Compound & Functional & Remark & Thermochemical threshold at 0 K [eV] \\
\hline
electron-impact ion-pair formation from gas-phase GeI4 giving GeI3⁺ and I⁻ & CCSD(T)//ωB97X-D3(BJ) & not checked against measurements & 6.87 \\
gas-phase dipolar dissociation e⁻ + W(CO)5(NH3) → W(CO)4(NH3)⁻ + CO⁺ + e⁻ & r2SCAN-D4//ωB97X-D3(BJ) & not checked against measurements & 14.36 \\